- monoclinic PtPd3Se8 [C2/m], neutral selenium-on-palladium antisite (Se_Pd) (site 2 of 2), 36-atom host supercell, chemical potentials taken from the elemental phases: LDA (remark: doubtful: it includes the strain energy of another functional's geometry) formation energy E_f 1.1 eV
- rhombohedral AuInO2 [R-3m], neutral indium-on-gold antisite (In_Au), 28-atom host supercell, chemical potentials taken from the elemental phases: vdW-DF-cx (remark: doubtful: it includes the strain energy of another functional's geometry) formation energy E_f -1.3 eV